{"formula": "orthorhombic Mn2Pd3Au3", "sg": "Immm, No. 71", "xc": "r2SCAN+SOC", "magnetic anisotropy constant [MJ/m³]": 0.22, "magnetic anisotropy energy [meV per magnetic atom]": 0.086, "magnetic anisotropy field [T]": 0.68, "magnetic hardness parameter": 0.65}
{"formula": "Ca2Ni3O8", "sg": "C2/m", "case": "electrons", "xc": "HSE06+SOC", "Seebeck coefficient at 900 K (doping 1e+18 per cm³) [μV/K]": -794, "Seebeck coefficient at 900 K (doping 1e+19 per cm³) [μV/K]": -595, "Seebeck coefficient at 900 K (doping 1e+20 per cm³) [μV/K]": -397, "Seebeck coefficient at 900 K (doping 1e+21 per cm³) [μV/K]": -200}
{"formula": "orthorhombic Ni2Pd2Pt", "sg": "Immm, No. 71", "xc": "r2SCAN+SOC", "orbital moments (spins along c, Ni) [μB]": 0.050, "orbital moments (spins along c, Pd) [μB]": 0.034, "orbital moments (spins along c, Pt) [μB]": 0.118, "orbital moments (spins along a, Ni) [μB]": 0.054, "orbital moments (spins along a, Pd) [μB]": 0.018, "orbital moments (spins along a, Pt) [μB]": 0.145}
{"formula": "orthorhombic NaLa(CO3)2", "sg": "Pmc2_1, No. 26", "case": "at 300 K", "xc": "r2SCAN meta-GGA", "lattice thermal conductivity (a) [W/(m K)]": 2.1, "lattice thermal conductivity (b) [W/(m K)]": 1.6, "lattice thermal conductivity (c) [W/(m K)]": 2.2}
{"formula": "tetragonal Hf3Co2Ru", "sg": "P4/mmm, No. 123", "xc": "r2SCAN+SOC", "orbital moments (spins along c, Ru) [μB]": 0.006}
{"formula": "CaMnPtGe2", "sg": "I-4m2", "xc": "r2SCAN+SOC", "magnetic anisotropy constant [MJ/m³]": 1.46, "magnetic anisotropy energy [meV per magnetic atom]": 0.84}
{"formula": "monoclinic MoTe2(001) on top of monoclinic Ga2S3(010)", "xc": "r2SCAN+rVV10", "shortest distance across [Å]": 3.47, "interface dipole [eV]": -0.17}
{"formula": "orthorhombic KSc2F7", "sg": "Cmmm, No. 65", "case": "substitutional hafnium on the scandium site (Hf_Sc)", "xc": "r2SCAN with HSE06 band edges", "remark": "further charges may be stable", "emission width at 300 K (hole capture at charge 0) [eV]": 0.79}
{"formula": "rhombohedral Rb3Pu3VS8", "sg": "R-3m, No. 166", "xc": "HSE06 hybrid DFT", "calculated band gap [eV]": 0.44}
{"formula": "orthorhombic ordered ZnTe0.8S0.2", "sg": "Imm2, No. 44", "case": "native sulfur interstitial (S_i)", "xc": "r2SCAN+rVV10 with HSE06 band edges", "remark": "further charges may be stable", "transition level above valence band (0/-2) [eV]": 1.50, "transition level below conduction band (0/-2) [eV]": 0.47}
{"formula": "monoclinic Sr4TiMo3O12", "sg": "P2/m, No. 10", "xc": "r2SCAN+U shifted to the HSE06 gap", "direct absorption at 589 nm [per μm]": 9.6}
{"formula": "Sr6SnO8", "sg": "Fm-3m", "case": "holes", "xc": "HSE06+SOC", "Seebeck coefficient at 900 K (doping 1e+18 per cm³) [μV/K]": 877, "Seebeck coefficient at 900 K (doping 1e+19 per cm³) [μV/K]": 678, "Seebeck coefficient at 900 K (doping 1e+20 per cm³) [μV/K]": 480, "Seebeck coefficient at 900 K (doping 1e+21 per cm³) [μV/K]": 286}
{"formula": "MgCu2", "sg": "Fd-3m", "xc": "DFT (PBEsol)", "elastic constant C33 [GPa]": 150, "elastic constant C44 [GPa]": 51.5, "elastic constant C66 [GPa]": 51.5, "experiment": "C44 42.3 GPa"}
{"formula": "Bi(0001)/BaF2(110) interface", "xc": "r2SCAN+rVV10", "spacing [Å]": 3.16}
{"formula": "K3OsBr2F6", "sg": "C2/m", "case": "189Os Mössbauer spectrum", "xc": "r2SCAN meta-GGA", "quadrupole coupling (Os) [mm/s]": -4.51, "field gradient Vzz (Os) [×10²¹ V/m²]": -6.34, "field gradient's asymmetry (Os)": 0.95}
{"formula": "Sc3InS", "sg": "Pnma", "xc": "r2SCAN meta-GGA", "quadrupole coupling size (S) [MHz]": 0.592, "highest NQR line (S) [MHz]": 0.309}